Calculated properties

Within r2SCAN, Pt₂CoGa (I4/mmm, tetragonal) is found to have a net magnetic moment μ of 0.55 μB per atom. Within PBEsol, Co₁₆Al₁₄SiB (Cm, monoclinic) is found to have a net magnetic moment μ of 0.00 μB per atom. 1T-SnSe2 (P-3m1) was studied in r2SCAN+rVV10, where its net magnetic moment μ equals 0.00 μB per atom. NaScTi₂Se₂S₄ (C2/m, monoclinic) was studied in r2SCAN, where its net magnetic moment μ equals 0.00 μB per atom. CsPt₂Sn (P6₃/mmc, hexagonal) was studied in r2SCAN, where its net magnetic moment μ equals 0.00 μB per atom. PdGaOsAsTe₂ (P2₁/c, monoclinic) was studied in rev-vdW-DF2, where its net magnetic moment μ equals 0.00 μB per atom. La₄C₉ (R3c, rhombohedral) was studied in r2SCAN+rVV10, where its net magnetic moment μ equals 0.00 μB per atom. LiMg₇Ti₈O₂₄ (R3, rhombohedral) was studied in r2SCAN+U (remark: the magnetic order is undecided), where its net magnetic moment μ equals 0.03 μB per atom.